{"compound": "amorphous SiO2 with 4.1 OH per nm²", "system": "reaction O-[C6H12BO2]* + MoO2Cl2 → O-MoOCl2(O[C6H12BO2])* at a full inhibitor layer of pinacolborane (bound by HBpin + H* → BC6H12O2* + H2; 2.8 per nm²), 1.45 nm² cell, gas at 10 Pa", "method": "transition-state theory on HSE06-D3(BJ)//r²SCAN+rVV10", "remark": "not checked against measurements; an unconfirmed saddle; one patch of a glass that a learned potential made; the reference layer relaxed to a lower form; the slab has a lower form; with estimated vibrations", "Arrhenius parameter Ea for the rate constant from the adsorbed state at 400 °C [eV]": 1.20, "common logarithm of the forward reaction rate coefficient (per second, from the adsorbed state) at 400 °C": 3.4, "log10(k_−1/s⁻¹) for the reverse step at 400 °C": 7.0, "base-10 logarithm of the per-site forward rate in s⁻¹ at 400 °C, assuming no reverse reaction": -5.9}
{"compound": "amorphous Si3N4 with 4.3 NH2 and 4.3 NH per nm²", "system": "reaction [C4H10O3Si]H* + RuO4 → [C4H10O3Si]ORuO2(OH)* at a full inhibitor layer of butyltrihydroxysilane (bound by Si(nBu)(OH)3 + NH2* → SiC4H11O3* + NH3; 3.4 per nm²), 1.16 nm² cell, gas at 10 Pa", "method": "transition-state theory on rev-vdW-DF2//r²SCAN+rVV10", "remark": "not checked against measurements; its edge-sharing tetrahedra may be unusually reactive; one patch of a glass that a learned potential made; the slab has a lower form; with estimated vibrations", "Arrhenius parameter Ea for the rate constant from the adsorbed state at 250 °C [eV]": 0.71, "common logarithm of the forward reaction rate coefficient (per second, from the adsorbed state) at 250 °C": 5.2, "log10(k_−1/s⁻¹) for the reverse step at 250 °C": -1.1, "log10 of the probability of reaction per gas-surface collision at 250 °C": -8.3}
{"compound": "clean Ru(0001)", "system": "reaction Si(nPr)Cl3 → SiC3H7Cl* + Cl* + Cl* (in which further bonds part too; Si(nPr)Cl3 = trichloro(propyl)silane), 1.01 nm² cell, gas at 10 Pa", "method": "transition-state theory on rev-vdW-DF2//r²SCAN+rVV10", "remark": "this method missed its lab check on sticking probabilities", "Arrhenius parameter Ea for the rate constant from the adsorbed state at 250 °C [eV]": 0.35, "common logarithm of the forward reaction rate coefficient (per second, from the adsorbed state) at 250 °C": 9.0, "log10 of the probability of reaction per gas-surface collision at 250 °C": -1.4}
{"compound": "clean W(110)", "system": "reaction Ti(NMe2)4 → C8H23N4Ti* + H* (by C-H scission; Ti(NMe2)4 = tetrakis(dimethylamido)titanium), 1.13 nm² cell, gas at 10 Pa", "method": "transition-state theory on r²SCAN+rVV10", "remark": "this method missed its lab check on sticking probabilities", "Arrhenius parameter Ea for the rate constant from the adsorbed state at 250 °C [eV]": 0.26, "log10 of the pre-exponential factor for the reaction from the adsorbed state in s⁻¹ at 250 °C": 13.1, "common logarithm of the forward reaction rate coefficient (per second, from the adsorbed state) at 250 °C": 10.6, "log10(k_−1/s⁻¹) for the reverse step at 250 °C": -0.5, "log10 of the probability of reaction per gas-surface collision at 250 °C": 0.0}
{"compound": "amorphous Al2O3 surface bearing 7.2 OH groups per nm²", "system": "reaction O-H* + Mo(NMe2)4 → O-Mo(NMe2)3* + HNMe2 (Mo(NMe2)4 = tetrakis(dimethylamido)molybdenum) at a full inhibitor layer of acetylacetone (enol) (bound by Hacac + OH* → C5H7O2* + H2O; 3.6 per nm²), 1.11 nm² cell, gas at 10 Pa", "method": "transition-state theory on optB88-vdW//r²SCAN+rVV10", "remark": "not checked against measurements; a surface atom is drawn up, over an unknown barrier; an unconfirmed saddle; one patch of a glass that a learned potential made; the slab has a lower form; with estimated vibrations", "Arrhenius parameter Ea for the rate constant from the adsorbed state at 250 °C [eV]": 2.98, "common logarithm of the forward reaction rate coefficient (per second, from the adsorbed state) at 250 °C": -19.2, "log10(k_−1/s⁻¹) for the reverse step at 250 °C": 4.4, "log10 of the probability of reaction per gas-surface collision at 250 °C": -30.4}
{"compound": "amorphous HfO2 surface bearing 6.7 OH groups per nm²", "system": "reaction [C5H7O2]* + HfCp2Cl2 → Cl* + [C5H7O2]Hf(C5H5)2Cl* (HfCp2Cl2 = dichlorobis(cyclopentadienyl)hafnium) at a full inhibitor layer of acetylacetone (enol) (bound by Hacac + OH* → C5H7O2* + H2O; 3.3 per nm²), less one molecule per cell,, 1.19 nm² cell, gas at 10 Pa", "method": "transition-state theory on ωB97M-V//r²SCAN+rVV10", "remark": "not checked against measurements; one patch of a glass that a learned potential made; with estimated vibrations", "Arrhenius parameter Ea for the rate constant from the adsorbed state at 250 °C [eV]": 1.19, "common logarithm of the forward reaction rate coefficient (per second, from the adsorbed state) at 250 °C": 2.0, "log10(k_−1/s⁻¹) for the reverse step at 250 °C": 7.3, "base-10 logarithm of the per-site forward rate in s⁻¹ at 250 °C, assuming no reverse reaction": -5.2}